1. AlAu3 (Pm-3m): vdW-DF-cx density of states within about 0.2 eV of the Fermi level 0.323 states/eV per atom, mean Fermi velocity 10.89 10⁵ m/s
2. LaCu3B (Pm-3m, No. 221), lattice parameters set to LaRh3B values: HSE06 density of states within about 0.2 eV of the Fermi level 0.484 states/eV per atom
3. AuCu I: revTPSS density of states within about 0.2 eV of the Fermi level 0.277 states/eV per atom
4. BaIr2O6 (P-31m, No. 162): r²SCAN+SOC density of states within about 0.2 eV of the Fermi level 0.234 states/eV per atom